Computed values

Task: estimate the r2SCAN result for TiPt5Be4 in P4/mmm.
Answer: shear modulus 110 GPa and Young's modulus 283 GPa

Task: estimate the r2SCAN result for Ni8Mg3Er in R3m.
Answer: shear modulus 64 GPa and Young's modulus 167 GPa

Q: What does r²SCAN+U give for alpha-Sr2VO4 in I4/mmm?
A: The shear modulus is 74 GPa and the Young's modulus is 186 GPa.

Task: estimate the r²SCAN+U result for hexagonal cobalt(II) oxide.
Answer: shear modulus 35 GPa and Young's modulus 97 GPa
Measurements on CoO (Fm-3m) find a Young's modulus of 170 GPa (before the drop near the Néel temperature). Measurements on CoO (rock salt, Fm-3m) find a shear modulus of 72 GPa (single crystal, 300 K, Hill average from single-crystal constants, resonance).

Q: What does r²SCAN+rVV10 give for MgAlO5P in P21/c?
A: The shear modulus is 46 GPa and the Young's modulus is 119 GPa.

Task: estimate the r²SCAN+rVV10 result for Ba4Si3Br2 in P21/m.
Answer: shear modulus 13 GPa and Young's modulus 34 GPa

Task: estimate the r2SCAN result for Ti4C3O in R-3m.
Answer: shear modulus 163 GPa and Young's modulus 400 GPa

Q: What does r2SCAN give for Ga2Au3Y in C2/m?
A: The shear modulus is 32 GPa and the Young's modulus is 88 GPa.

Q: What does r²SCAN+rVV10 give for GeAs4Se8 in F-43m?
A: The shear modulus is 6 GPa and the Young's modulus is 18 GPa.

Task: estimate the r2SCAN result for Ni3Mo2Ge in R-3m.
Answer: shear modulus 130 GPa and Young's modulus 333 GPa

Q: What does r2SCAN give for fluorite-type ScH2 in Fm-3m?
A: The shear modulus is 73 GPa and the Young's modulus is 177 GPa.

Q: What does r2SCAN give for KGe2N3 in Cmc21?
A: The shear modulus is 88 GPa and the Young's modulus is 223 GPa.

Q: What does r2SCAN give for K2TiO6H6 in R-3?
A: The shear modulus is 20 GPa and the Young's modulus is 51 GPa.

Task: estimate the r2SCAN result for Zr2NiP in P21/m.
Answer: shear modulus 91 GPa and Young's modulus 230 GPa

Q: What does r2SCAN give for Mn2TbGe2 in I4/mmm?
A: The shear modulus is 53 GPa and the Young's modulus is 132 GPa.

Task: estimate the r2SCAN result for TiZrC in Pmmn.
Answer: shear modulus 45 GPa and Young's modulus 121 GPa